Computed values

[HSE06+D3] BSCl (P6_3mc): computed Eg^dir = 4.48 eV, volumetric mass density = 2.65 g/cm3, energy relative to competing phases = 37 meV/atom
[HSE06 hybrid DFT] TiZn3Ge2N6 (Pna2_1): computed Eg^dir = 3.94 eV, computed band gap in the presence of spin-orbit coupling = 3.94 eV, volumetric mass density = 5.65 g/cm3, energy relative to competing phases = 13 meV/atom
[r2SCAN meta-GGA] Al2GaP3 (Cc), (010) slab: ionisation energy = 5.9 eV
[r2SCAN meta-GGA] NdAlB2O6 (R-3): volumetric mass density = 4.67 g/cm3, energy relative to competing phases = 19 meV/atom
[optB86b-vdW] Y2N (R-3m): average volume per atom = 21 Å³ per atom
[G0W0@r2SCAN (with r2SCAN's spin-orbit coupling added)] AlGaO3 (Pna2_1): computed Eg^dir (G0W0+SOC) = 6.35 eV, computed difference between the direct and fundamental band gaps (G0W0+SOC) = 0.00 eV
[r2SCAN+rVV10] Ga4Zn3CuBa16N16 (Pmmm), (021) slab: WF = 2.1 eV
[r2SCAN meta-GGA] SmPd5Zn2 (I4/mmm): formation energy from the elements = -0.7 eV atom⁻¹
[DD-r2SCANH with spin-orbit coupling] copper aluminum sulfide (Pna2_1): energy by which the lowest direct gap exceeds the band gap with the DD-r2SCANH functional = 0.00 eV
[r2SCAN+rVV10, at 300 K with vibrations] ordered In0.2Al0.8N (P2_1): vibrationally corrected r²SCAN volume at 300 K = 11.33 Å³ per atom
[r2SCAN+U] Mg5CuO6 (P4/mmm) (remark: the magnetic order is undecided): magnetic moment per atom = 0.1 μB/atom
[HSE06 hybrid DFT] Zr5Hf3Ba8O24 (R-3m): computed Eg^dir = 4.85 eV, computed band gap in the presence of spin-orbit coupling = 4.80 eV
[r2SCAN meta-GGA] BP3O6N2 (P1), (11-2) slab (remark: may be polar): surface energy σ = 2.0 J m⁻²
[r2SCANh] Hf4Ga4Lu4Cs2O21 (P3): computed Eg^dir = 4.75 eV, volumetric mass density = 6.74 g/cm3, energy relative to competing phases = 120 meV/atom
[r2SCAN with the coupling to phonons] Hf6CO (P-31c): electronic specific heat coefficient γ calculated with r2SCAN = 4.04 mJ/(mol K²)
[DFT (PBEsol)] Cr3N (P6322), (11-21) surface, no spin: WF = 4.8 eV
[r2SCAN+U+rVV10] V5MnCl12 (C2/m): maximum magnetic moment on an individual atom = 4.47 μB, saturation magnetic polarisation Js = 0.00 T, min(E_non-FM) − EFM = -24 meV per magnetic atom
[r2SCAN meta-GGA] Al4CuSc (P4/mmm), (113) slab: WF = 4.2 eV
[r2SCAN meta-GGA] VBeYO4 (Pnma): magnetic moment per atom = 0.0 μB/atom
[Boltzmann equation in r2SCAN+U] V2ThCaO8 (I-4), temperature: 300: average κ_lat (r2SCAN+U, 300 K) = 2.56 W/m-K, lattice thermal conductivity along the least conductive direction at 300 K (BTE, r2SCAN+U) = 2.30 W/m-K, r2SCAN+U Boltzmann-transport phonon thermal conductivity anisotropy factor (highest/lowest direction) at T = 300 K = 1.17, mean phonon Γ/ω (r2SCAN+U, 300 K) = 2.1 %
[r2SCAN meta-GGA] BeMg4Si10O25 (Cmme): εs = 4
[r2SCAN meta-GGA] BePt5Rh2TiSi (I4mm), (112) slab: surface energy σ = 2.2 J m⁻²
[r2SCAN meta-GGA] HfZrOs2 (Fm-3m): formation energy from the elements = -0.7 eV atom⁻¹
[HSE06 hybrid DFT] thallium niobate (Fd-3m): average volume per atom = 15 Å³ per atom
[r2SCAN meta-GGA] Ruddlesden-Popper MoSr2O4: energy width ΔE of the transparent range above the lowest plasmon resonance = 0.18 eV, CIE 1976 a,b chroma = 30, CIE 1976 lightness (L*) = 57, CIELAB a* = -10, CIE 1976 colour parameter b* = 29, smallest eigenvalue of the plasma frequency tensor = 0.20 eV
[r2SCAN+rVV10] Ca3BiTe2 (P-3m1), (01-11) surface: WF = 2.8 eV
[r2SCAN meta-GGA] scandium vanadate (P2/c): rigidity modulus = 44 GPa, elastic modulus = 121 GPa
[r2SCAN meta-GGA] Sn16Pt16S15 (R3): B0 = 116 GPa
[r2SCAN+U] ordered W0.5Mo1.5O3 (P1) (remark: the magnetic order is undecided): maximum magnetic moment on an individual atom = 1.68 μB, saturation magnetic polarisation Js = 0.00 T, min(E_non-FM) − EFM = -159 meV per magnetic atom
[r2SCAN+U] ZnNiO2 (P4/mmm), temperature: 300, grain: 20: four-phonon scattering fraction for heat-carrying modes at 300 K from the Boltzmann transport equation with r2SCAN+U = 12.4 %, Λ50 (r2SCAN+U phonon BTE, 300 K) = 212.9 nm
[r2SCAN meta-GGA] Sc4O5F2 (I4cm), (112) surface (remark: perhaps lowered by a distortion): surface energy σ = 1.3 J m⁻²
[Ziman's formula (on r2SCAN's electron-phonon coupling, with PBEsol's spin-orbit correction)] Hf2Zr3B10 (P6/mmm), spin-orbit: if heavy: d ln ρe-ph/dT at T = 300 K (r2SCAN, SOC-corrected where applicable) = 0.511 % per K